Simulation summary

[HSE06 at r2SCAN's lattice] aluminum nitride, C dopant on a N site (CN), charge +4, Cs symmetry, local vibrational mode: the only one, mainly a stretch of N-C: harmonic wavenumber = 1519 cm^-1
[r²SCAN] zinc-blende GaP (space group F-43m), Os on Ga's site, net spin 0 μB at charge +1 and 1 μB at charge 0 (remark: such barriers missed their lab check, and real ones can be far lower): Marcus-theory energy barrier to electron capture, initial charge +1 = 1.18 eV, height of the crossing point above the initial-state minimum in the configuration coordinate diagram, hole capture at q = 0 = 0.66 eV, Marcus barrier height for hole trapping at the defect with charge 0 = 0.53 eV
[ωB97X-D3(BJ)] gaseous Co(CO)2(NO)(PMe3)⁻, doublet, anion of: dicarbonyl(nitrosyl)(trimethylphosphine)cobalt: ZPVE = 3.727 eV
[optB86b-vdW on r2SCAN geometries] AuAl2 (space group Fm-3m), V migration by the vacancy mechanism, on Al's site, paired with a vacancy of Al (remark: not checked against measurements): binding energy of the solute–vacancy pair (positive values mean binding) = 0.32 eV
[ωB97M-V//ωB97X-D3(BJ)] product complex of the vapor-phase ligand redistribution HfH3F + SiH4 → HfH4 + SiH3F, multiplicity = 1 (remark: not checked against measurements): H(298 K) − ΣH(free reactants, 298 K) = 78.6 kJ/mol
[binary-encounter-Bethe (BEB) theory on G0W0 levels//ωB97X-D3(BJ)] gaseous Zn(EtCp), name: (ethylcyclopentadienyl)zinc (remark: this method missed its lab check): peak total electron-impact ionisation cross-section = 20.9 Å²
[DD-r2SCAN] diamond cubic Si (space group Fd-3m), Bi on Si's site next to interstitial N, in its lowest form at each charge: trap level Et − Ev (1+/2+) = 0.08 eV, dε(+2/+1)/dP, referenced to the VBM = -1 meV/GPa, pressure coefficient of the energy separation from the (+2/+1) level up to the CBM = -16 meV/GPa
[r²SCAN] hafnium mononitride (space group #225), Sn dopant on a Hf site (SnHf): partial charge on tin from Bader analysis = 1.72 e, atomic magnetic moment of tin = 0 μB, relaxation volume = 4.6 Å^3, shortest tin-nitrogen distance = 2.27 Å
[PBEsol on HSE06 geometries] magnesia, Co dopant on a Mg site (CoMg), charge 0, spin 3/2, about D2h symmetry, nucleus: Co with 6 O at 2.12 to 2.13 Å, part of the defect and with the most spin (remark: a mean over unlike nuclei or directions; another electronic state than HSE06's): spin-up minus spin-down electron count in the atom's Voronoi cell = 2.553 electrons
[HSE] GeAsSe (space group Pnna), interstitial O (remark: a lower state may be missing; the guest may have taken a host atom's site; this method missed its lab check): trap level Et − Ev (0/2+) = 0.37 eV, trap depth Ec − Et (0/2+) = 1.92 eV
[RPBE//r2SCAN+rVV10] otherwise Cl-covered Ge(001) with a (2×1) reconstruction, reaction I* + H* → HI(g) (recombinative desorption) at the two atoms of one dimer (Ge-I and Ge-H), cell cross-section 2.56 nm² parallel to the surface (remark: r2SCAN+rVV10 missed its lab check on barriers; the saddle covers only part of the step): activation energy barrier (Ea) = 1.23 eV, Ea,rev (from adsorbed products) = 0.20 eV, ΔE‡_overall, largest rise from any state to a subsequent one, desorption step included = 1.36 eV
[HSE] gallium(III) nitride, Li-Si pair (LiGa–SiGa), charge +1, spin 1, about C1 symmetry, nucleus: N with 3 Ga at 1.90 to 1.92 Å and 1 Li at 1.93 Å, 3.37 Å from the atom with the most spin: net p-electron spin within the atom's projector augmented-wave sphere = 0.057 electrons
[harmonic transition-state theory on r2SCAN+rVV10//rev-vdW-DF2] N(CH3)3(a) → CH3N(CH2)CH3(a) + H(a) on RuAl(110)-Al/Ru (remark: the same calculation in rev-vdW-DF2 missed its lab check on barriers; the slab's lower magnetic state isn't used): log10 k_fwd (s⁻¹) at 200 °C = 7.8, log10 k_fwd (s⁻¹) at 300 °C = 8.7, log10 k_fwd (s⁻¹) at 400 °C = 9.3, log₁₀(k_−1/s⁻¹), reverse step, per site with θ = 1 for each reacting adsorbate, T = 300 °C = 4.0, log10 of the reaction probability per gas-surface collision at 300 °C = 0.0
[r²SCAN] amorphous phase of In-Ga-Zn-O with 1:1:4 cation stoichiometry, Zn atom (bonded to 4 O; to 5 O without the defect; 3.60 Å from the defect) at interstitial H (charge -1; as H on metal; nearest metals Zn at 1.6 Å, Zn at 1.7 Å, Ga at 3.0 Å, Ga at 3.1 Å and Zn at 3.6 Å) (remark: not checked against measurements; a learned potential made the glass; usually not the lowest form at this charge; without the cell's charged background, about 0.2 eV higher per unit of positive charge; with the core hole its sign may differ): Zn 1s binding energy shift without final-state effects, relative to the Zn average in the defect-free film = 0.34 eV, initial-state Zn 1s core-level shift (CLS) from the same atom's binding energy in the pristine structure = 0.16 eV
[ωB97M(2) with measured sublimation enthalpies] reaction Cu(hfac)(cod)(g) + 1/2 CH3CH2OH(g) → Cu(s) + Hhfac(g) + cod(g) + 1/2 CH3CHO(g), Hhfac: hexafluoroacetylacetone (enol), cod: 1,5-cyclooctadiene, hfac: hexafluoroacetylacetonate (remark: the same calculation in ωB97M-V missed its lab check): change in enthalpy on reaction, ΔH, at 298 K = 0.83 eV
[r²SCAN] amorphous phase of In-Ga-Zn-O with 2:1:3 cation stoichiometry, O atom (bonded to 1 In, 1 Ga and 2 Zn; 3.78 Å from the defect) at two interstitial H from a split H2 (charge 0; as one H on metal and a hydroxyl; the metals nearest to either H are Zn at 1.7 Å, Zn at 1.8 Å, Zn at 2.2 Å, In at 2.6 Å and In at 2.8 Å) (remark: not checked against measurements; a learned potential made the glass; with the core hole its sign may differ): O 1s binding energy shift without final-state effects, relative to the O average in the defect-free film = -0.23 eV, initial-state O 1s core-level shift (CLS) from the same atom's binding energy in the pristine structure = 0.01 eV